Calculated properties

Crystal	Space group	Case	Method	Remark	Result
TiVO₃	R3c	lead-for-vanadium substitution, with 12.5% lead	DFT (PBEsol)	not the ground state	theoretical HOMO-LUMO gap 0.000 eV
ordered Mg₀.₅Zn₀.₅SiO₃	R3	vanadium-for-silicon substitution (site 1 of 2), with 12.5% vanadium	HSE03	-	theoretical HOMO-LUMO gap 2.946 eV; total magnetization of the cell 1 Bohr magnetons; maximum spin magnetic moment on a single atom 0.797 Bohr magnetons
ordered Sb₂Se₀.₅Te₂.₅	P1̄	neutral antisite selenium on the tellurium sublattice (site 1 of 3), 30 atoms/cell	r2SCAN+D4	-	theoretical HOMO-LUMO gap 0.099 eV
ordered Sn₀.₇₅Ge₀.₂₅O₂	Immm	bismuth-for-tin substitution (site 2 of 2), on 1 of 6 sublattice sites	HSE06+D3(BJ)	-	theoretical HOMO-LUMO gap 0.000 eV
InGa₂N₃	P3m1	neutral vacant indium site (site 1 of 2), 36 atoms/cell	PBE+D3(BJ)	doubtful: the moment doesn't fit the electron count, so bands are partly filled on this k-mesh	theoretical HOMO-LUMO gap 0.000 eV
Cs₂S₃ (dicesium trisulfide)	Cmc2₁	arsenic-for-sulfur substitution (7-fold site), with 8.33% arsenic	PBEsol0	-	theoretical HOMO-LUMO gap 2.080 eV; total magnetization of the cell 1 Bohr magnetons; maximum spin magnetic moment on a single atom 0.302 Bohr magnetons
ordered In₀.₇₅Ga₀.₂₅Se₀.₇₅S₀.₂₅	P3m1	neutral vacant selenium site (site 2 of 3), 32 atoms/cell	hybrid DFT (HSE06)	-	theoretical HOMO-LUMO gap 0.348 eV
RuNiSi₂	P2₁	zinc-for-nickel substitution, biaxial ε_∥ = -2% on (001), doping level 1/8	DFT (PBEsol)	-	theoretical HOMO-LUMO gap 0.000 eV
ordered W₀.₅Mo₀.₅SSe	Pm	nitrogen-for-sulfur substitution (site 2 of 4), on 1 of 8 sublattice sites	r2SCAN+D3(BJ)	-	theoretical HOMO-LUMO gap 0.000 eV
ordered Si₀.₅Ge₀.₅	P6̄m2	neutral vacant germanium site (next to 4 Ge), 32 atoms/cell	DFT (PBE)	-	theoretical HOMO-LUMO gap 0.000 eV
ordered PbS₀.₅Se₀.₅	P4/nmm	phosphorus-for-sulfur substitution, with 12.5% phosphorus	DFT (PBEsol)	-	theoretical HOMO-LUMO gap 0.000 eV
SnSi₅	P3m1	bismuth-for-tin substitution, on 1 of 4 sublattice sites	DFT (LDA)	-	theoretical HOMO-LUMO gap 0.000 eV
ordered Cd₀.₅Hg₀.₅Te	R3m	antimony-for-tellurium substitution (next to 3 Cd and 1 Hg), on 1 of 14 sublattice sites	hybrid DFT (HSE06)	doubtful: the step to a band edge, which was taken from another method's bands, may not hold here	theoretical HOMO-LUMO gap 0.000 eV
ordered In₀.₅Ga₀.₅N	P3m1	neutral vacant gallium site (site 1 of 2), 32 atoms/cell	HSE06+D3(BJ)	-	theoretical HOMO-LUMO gap 0.933 eV; total magnetization of the cell 2.998 Bohr magnetons; maximum spin magnetic moment on a single atom 0.591 Bohr magnetons
Al₄BAs₅	R3m	neutral vacant aluminum site (site 3 of 4), 40 atoms/cell	DFT (LDA)	-	theoretical HOMO-LUMO gap 0.000 eV
ordered MoSe₀.₂₅Te₁.₇₅	P3m1	iodine-for-tellurium substitution (site 3 of 7), on 1 of 21 sublattice sites	DFT (LDA)	doubtful: the moment doesn't fit the electron count, so bands are partly filled on this k-mesh	theoretical HOMO-LUMO gap 0.000 eV